Calculated properties

With r2SCAN, we obtain for La2RhPt4Sn3 in P-4m2 a DOS(E_F) of 0.55 per eV per atom.
With r2SCAN, we obtain for CaNiSi in No. 14 a bare Drude plasma energy of 2.57 eV, a lowest bare plasma energy over all polarisations of 2.00 eV, a lowest plasmon excitation energy of 14.11 eV, a plasmonic quality factor −ε_1/ε_2 at 633 nm of 0.07, a fraction of incident sunlight absorbed by an opaque specimen of 45 % and a luminous transmittance of a 10 nm thick film of 30 %.